* Pt2Cu3Al4 (space group P2/m): r2SCAN+SOC mean density of states in a window of roughly ±0.4 eV centred on E$_{F}$ 0.335 states/eV per atom
* Mg5Pt6Al (space group Immm), neutral Pt-on-Mg antisite (site 2 of 3), 24-atom cell, from the pure elements: r2SCAN+SOC (remark: doubtful: it includes the strain energy of another functional's geometry) defect formation energy 1.51 eV
* ordered Ga$_{0.5}$Al$_{0.5}$N (space group P4/nmm), neutral interstitial hydrogen atom (H$_{\mathrm{i}}$), 32-atom cell, μ$_{i}$ = μ$_{i}$(pure element): PET-OMat-S (machine-learned potential) defect formation energy 1.98 eV
* Hf2Al (space group I4/mcm): DFT (r2SCAN) calculated energy band gap 0.00 eV
* Pt$_{7}$Si$_{2}$Zr (space group I4/mmm): MACE-MPA-0 (machine-learned potential) Hill shear modulus 73.22 GPa, Hill-averaged Young's modulus 197.3 GPa, single-crystal elastic constant C11 299.8 GPa, single-crystal elastic constant C12 185.1 GPa, single-crystal elastic constant C13 159.9 GPa, single-crystal elastic constant C33 325.6 GPa
* CoTeMoO6 (space group P21212), sheet, 1 layer: PBEsol+DMFT (remark: not the ground state) max. long-lived d moment (PM state) 2.876 μB, maximum instantaneous local moment of a d shell 2.899 μB
* MgS$_{2}$ (space group Pa$\bar{3}$), (001)-oriented surface, 12.1 Å thick film: DFT (r2SCAN) electron affinity 3.01 eV
* Br$_{4}$Cl$_{2}$TeTl$_{2}$ (space group C2/m), (110)-oriented surface, 11.9 Å thick film: hybrid DFT (HSE06) surface energy σ 0.02 J/m2
* ordered K$_{0.5}$Na$_{0.5}$Ta$_{0.5}$Nb$_{0.5}$O$_{3}$ (space group Pmmm): SevenNet-0 (machine-learned potential) elastic-constant Debye temperature T$_{D}$ 600.4 K
* Ba$_{2}$Rh$_{2}$Zn (space group R$\bar{3}$m), (11$\bar{2}$0)-oriented surface, 4.4 Å thick film: DFT-PBEsol calculated energy band gap 0.00 eV
* Co$_{6}$W$_{7}$ (space group R$\bar{3}$m), (10$\bar{1}$1)-oriented surface, 12.2 Å thick film: r2SCAN+rVV10 mean density of states in a window of roughly ±0.2 eV centred on E$_{F}$ 0.937 states/eV per atom
* Sb2S2Te (space group R3m), Ge substituting for Sb (next to 3 S and 3 Te), 1 in 14: LAK (remark: doubtful: it includes the strain energy of another functional's geometry) energy of substitution -1.04 eV